Simulation summary

compound  space group  case  method  remark  density of states within about 0.2 eV of the Fermi energy [states/eV per atom]
Ta$_{11}$Nb intermetallic  Cmmm  (010)-oriented surface, thickness t = 7.0 Å  rev-vdW-DF2  -  1.397
NbWMo  -  (110) film, about 8 Å thick ({10-10} on the underlying hexagonal axes)  HSE06 hybrid DFT  -  0.617
zirconium indium nitride Zr$_6$In$_2$N  Fm-3m  (111)-oriented surface, thickness t = 5.1 Å  HSE06 hybrid DFT  doubtful  0.927
CaLa$_2$Pd$_2$ intermetallic  P4/mbm  (100)-oriented surface, thickness t = 11.9 Å  DFT (PBEsol)  -  0.984